Computed values

According to PBE, Ru2TaTi (space group P4/mmm) (+1.5% shear strain between [100] and [001]) has an average DOS within approximately ±0.2 eV of the Fermi level of 0.775 states/eV per atom, an average band velocity magnitude at EF of 3.280 10⁵ m/s, a strain-induced change in total energy of 0.939 meV/atom and a σ_shear of 1.324 GPa.
According to GFN1-xTB (tight binding), NiCo3Si4 (space group R3) (+1.5% biaxial strain in the (0001) plane) has a strain-induced change in total energy of 3.867 meV/atom and a half-trace of the in-plane stress tensor (compression negative) of 3.260 GPa.
At the rSCAN level, NaCl-type SrTe (-2.4% uniaxial strain along [001]) shows a strain-induced change in total energy of 6.222 meV/atom and a stress along the uniaxial loading direction (positive for tension) of -2.219 GPa.
At the LDA (VWN) level, NiHfSi2 (space group Pmn2_1) shows an average DOS within approximately ±0.2 eV of the Fermi level of 0.295 states/eV per atom.
At the revPBE level, NiCo3SiGe (space group Pm) (remark: doubtful: it includes the strain energy of another functional's geometry) shows an E_form of -0.25 eV atom⁻¹.
According to PBE, PdCoGe (space group P-62m) (on the lattice of IrPdGe) has an average DOS within approximately ±0.2 eV of the Fermi level of 0.916 states/eV per atom, a spin polarization near EF of -64.36 % and a largest atomic spin magnetic moment of 1.090 μ_B.
At the PBE level, AlGaIn2S6 (space group R3) shows an E_form of -0.63 eV atom⁻¹.
According to r2SCAN, Pb5C4Ge (space group Imm2) has an atomic volume of 21.0 Å³ per atom.
According to PBEsol, AlGaSc2O6 (space group R3) has an atomic volume of 10.3 Å³ per atom.
At the MACE-MPA-0 (machine-learned potential) level, Ti2NbHfO8 (space group P-4m2) shows an E_form of -3.08 eV atom⁻¹.
According to PBE, AlGaIn3As5 (space group Cm) (on the lattice of In3GaAlSb5) has a mean nearest-neighbor separation of 2.727 angstrom and a mean distance between the arsenic site and the 4 closest atoms of 2.803 angstrom.
At the PET-MAD-S 1.6+D3(BJ) (machine-learned potential) level, InGaSe2 (space group R3m) (+2% biaxial strain in the (0001) plane, other dimensions held) shows a minimum optical phonon frequency ω_min at the Γ point (imaginary modes negative) of 45.27 1/cm.